Computed values

The Li_i-B_Ge associate in germanium (at the measured lattice, charge 0, C3v symmetry, local vibrational mode: the highest of 4, mainly a stretch of Ge-B) was studied in r²SCAN (remark: may depend on the cell's size and k-points), where its harmonic wavenumber equals 570 cm-1, its harmonic wavenumber (⁶Li in place of ⁷Li at the defect's Li) equals 572 cm-1 and its harmonic wavenumber (¹⁰B in place of ¹¹B at the defect's B) equals 595 cm-1.

The Si_C-Mg_Si associate in 4H-silicon carbide (on the quasi-cubic site of C and the quasi-cubic site of Si, net spin 1 μB at charge +3 and 2 μB at charge +2) was studied in DD-r2SCAN (remark: it has rearranged away from the named sites; one charge is never the lowest (negative U); one vibration describes it poorly; such barriers missed their lab check, and real ones can be far lower), where its Marcus capture barrier (electron capture at charge +3) equals 0.98 eV and its Marcus capture barrier (hole capture at charge +2) equals 0.21 eV.